DFT results

| Formula | Space group | System | Functional | Remark | Result |
|---|---|---|---|---|---|
| ordered ZnSe₀.₅S₀.₅ | P4̄m2, No. 115 | temperature: 300 | r2SCAN | - | r2SCAN-BTE phonon thermal conductivity at 300 K, maximised over all directions 19.79 W/(m K); mean κ_lat at 300 K with no phonon–isotope scattering (r2SCAN phonon BTE) 19.85 W/(m K); r2SCAN BTE 4ph share of heat-carrying phonon scattering at T = 300 K 13.9 %; phonon mean-free-path at a normalised accumulated thermal conductivity of 0.5 at 300 K (Peierls–Boltzmann equation, r²SCAN) 276.3 nm; aa component of the lattice thermal conductivity tensor at 300 K (BTE with r2SCAN force constants) 19.79 W/(m K); b-axis lattice thermal conductivity at 300 K from the Boltzmann transport equation with r2SCAN 19.79 W/(m K) |
| niobium vanadium oxide Nb₁₁VO₁₂ | I4/mmm, No. 139 | - | r2SCAN+U | - | atomic volume 12 Å^3/atom |
| Rh₅Al₃Mn₂Be₂Se₁₆ | P2/m, No. 10 | - | r2SCAN | - | pressure coefficient dν/dP of the highest optical mode at Γ 10.95 cm⁻¹ per GPa; Gruneisen parameter of the highest-frequency Gamma-point phonon 2.29; pressure coefficient of the highest-frequency Raman mode 10.95 cm⁻¹ per GPa; min. mode Gruneisen parameter at Γ (wavenumbers over 50 cm⁻¹) -0.50; hydrostatic bulk modulus 85 GPa; maximum phonon frequency ω_max at the Gamma point (no NAC) 407 cm⁻¹ |
| platinum titanium oxide Pt₂TiO₆ | P2₁2₁2, No. 18 | - | r2SCAN+U | - | enthalpy of formation -1.6 eV atom⁻¹ |
| BeGa2O4 | P21/m | compare: mixture | RPBE against the same mixture relaxed again | - | E_RPBE(compound) − E_RPBE(competing-phase mixture) 7 meV atom⁻¹ |
| lithium silver antimonide LiAgSb | F4̄3m, No. 216 | - | r2SCAN | - | atomic volume 22 Å^3/atom |
| BaCdSnP2 | R-3m | temperature: 600, bands: hse06, carriers: holes, doping: 19 | strained cells' levels (r2SCAN, without spin-orbit coupling) | - | deformation potential constant for holes 2.4 eV |
| SrAl2GeO6 | P21/c | - | G0W0 with spin-orbit coupling | - | computed E_g 6.8 eV |
| Y₃S₃Cl | Pm3̄m, No. 221 | - | r2SCAN | - | total magnetic moment per atom 0.0 μ_B/atom |
| lanthanum tin fluoride LaSnF | P4/nmm, No. 129 | - | r2SCAN | - | total magnetic moment per atom 0.0 μ_B/atom |
| Cs4Pd | I4/mmm | - | r2SCAN+rVV10 | - | bulk modulus K 3 GPa |
| thorium arsenide Th₃As₄ | I4̄3d, No. 220 | (611) face | r2SCAN | may be polar | surface energy 1.2 J m-2 |